Calculated properties

When NbSnBi (No. 70) is calculated with r²SCAN, the EFG Vzz (Nb) is -6.99 ×10²¹ V/m², the asymmetry parameter η of the Nb EFG tensor is 0.86, the size of the Nb NMR quadrupolar coupling CQ is 54.1 MHz, the highest Nb NQR frequency is 8.45 MHz, the EFG Vzz (Sn) is -26.8 ×10²¹ V/m² and the asymmetry parameter η of the Sn EFG tensor is 0.47. We ran r2SCAN+rVV10 on Cs2SnTeSe2 (C2/m) and found that its EFG Vzz (Sn) is -11.7 ×10²¹ V/m², its asymmetry parameter η of the Sn EFG tensor is 0.85, its EFG Vzz (Te) is 60.7 ×10²¹ V/m² and its asymmetry parameter η of the Te EFG tensor is 0.10. We ran r²SCAN on Fe5Co (P-1) and found that its EFG Vzz (Co) is 2.25 ×10²¹ V/m², its asymmetry parameter η of the Co EFG tensor is 0.22, its size of the Co NMR quadrupolar coupling CQ is 22.9 MHz and its highest Co NQR frequency is 4.87 MHz. We ran r²SCAN on Ta2MnPd8 (No. 12) and found that its EFG Vzz (Ta) is -2.16 ×10²¹ V/m², its asymmetry parameter η of the Ta EFG tensor is 0.72, its size of the Ta NMR quadrupolar coupling CQ is 166 MHz, its highest Ta NQR frequency is 33.5 MHz, its EFG Vzz (Mn) is -1.96 ×10²¹ V/m² and its asymmetry parameter η of the Mn EFG tensor is 0.43. We ran r2SCAN+rVV10 on Y4SiTe3 (No. 65) and found that its EFG Vzz (Si) is 0.33 ×10²¹ V/m² and its asymmetry parameter η of the Si EFG tensor is 0.31. When Cs3CuBr5 (No. 97) is calculated with r2SCAN+U+rVV10, the EFG Vzz (Cu) is -17.5 ×10²¹ V/m², the asymmetry parameter η of the Cu EFG tensor is 0.02, the size of the Cu NMR quadrupolar coupling CQ is 93.1 MHz and the highest Cu NQR frequency is 46.6 MHz. We ran r²SCAN on TiIr4Zn2Sn (No. 123) and found that its EFG Vzz (Ti) is -0.80 ×10²¹ V/m², its asymmetry parameter η of the Ti EFG tensor is 0.00, its size of the Ti NMR quadrupolar coupling CQ is 4.77 MHz, its highest Ti NQR frequency is 1.02 MHz, its EFG Vzz (Sn) is -2.99 ×10²¹ V/m² and its asymmetry parameter η of the Sn EFG tensor is 0.00. We ran r²SCAN on YPd4Zn2Al (No. 166) and found that its EFG Vzz (Y) is -1.86 ×10²¹ V/m², its asymmetry parameter η of the Y EFG tensor is 0.00, its EFG Vzz (Zn) is 2.90 ×10²¹ V/m², its asymmetry parameter η of the Zn EFG tensor is 0.00, its size of the Zn NMR quadrupolar coupling CQ is 8.56 MHz and its highest Zn NQR frequency is 2.57 MHz. When PtZn2Ga (No. 194) is calculated with r²SCAN, the EFG Vzz (Zn) is -3.78 ×10²¹ V/m², the asymmetry parameter η of the Zn EFG tensor is 0.00, the size of the Zn NMR quadrupolar coupling CQ is 11.2 MHz, the highest Zn NQR frequency is 3.35 MHz, the EFG Vzz (Ga) is 16.7 ×10²¹ V/m² and the asymmetry parameter η of the Ga EFG tensor is 0.00. We ran r2SCAN+rVV10 on Sr2Sn2Bi (P4/mbm) and found that its EFG Vzz (Sr) is 4.34 ×10²¹ V/m², its asymmetry parameter η of the Sr EFG tensor is 0.75, its size of the Sr NMR quadrupolar coupling CQ is 32.0 MHz, its highest Sr NQR frequency is 5.08 MHz, its EFG Vzz (Sn) is -17.8 ×10²¹ V/m² and its asymmetry parameter η of the Sn EFG tensor is 0.25. When Y2RuAlC (No. 123) is calculated with r²SCAN, the EFG Vzz (Y) is -14.1 ×10²¹ V/m², the asymmetry parameter η of the Y EFG tensor is 0.72, the EFG Vzz (Ru) is -22.4 ×10²¹ V/m², the asymmetry parameter η of the Ru EFG tensor is 0.00, the size of the Ru NMR quadrupolar coupling CQ is 249 MHz and the highest Ru NQR frequency is 74.6 MHz. When PaHSeI (No. 160) is calculated with r2SCAN+rVV10, the EFG Vzz (H) is -0.43 ×10²¹ V/m², the asymmetry parameter η of the H EFG tensor is 0.00, the size of the H NMR quadrupolar coupling CQ is 0.030 MHz, the highest H NQR frequency is 0.022 MHz, the EFG Vzz (Se) is 3.05 ×10²¹ V/m² and the asymmetry parameter η of the Se EFG tensor is 0.00.